When Ba<sub>4</sub>SiP<sub>4</sub> [No. 218] is calculated with r2SCAN+rVV10, the computed energy band gap is 1.31 eV. We ran r2SCAN on YCoGa<sub>3</sub>Ge [No. 107] and found that its computed energy band gap is 0.00 eV. We ran DD-RSH-CAM with spin-orbit coupling on Pb2CdTeO6 [C2/c] and found that its computed energy band gap is 3.98 eV. When GdNiAl<sub>2</sub> [No. 63] is calculated with r2SCAN, the computed energy band gap is 0.00 eV. When TiMoN2 [R-3m] is calculated with r2SCAN, the computed energy band gap is 0.00 eV. When NaPdF<sub>3</sub> [No. 62] is calculated with HSE06, the computed energy band gap is 3.85 eV. We ran DD-RSH-CAM on LiCN [No. 62] and found that its computed energy band gap is 11.04 eV. We ran r2SCAN+U+rVV10 on inverse trirutile Cr<sub>2</sub>WO<sub>6</sub> and found that its computed energy band gap is 1.75 eV. When Ba2Sn3O8 [C2/m] is calculated with an optimally tuned hybrid with spin-orbit coupling, the computed energy band gap is 4.76 eV. When La2MgO4 [Cmce] is calculated with HSE06, the computed energy band gap is 4.85 eV. We ran DD-RSH-CAM with spin-orbit coupling on CdGaSbS [R3m] and found that its computed energy band gap is 0.80 eV. We ran rev-vdW-DF2 on AcIrI [No. 166] and found that its computed energy band gap is 0.00 eV.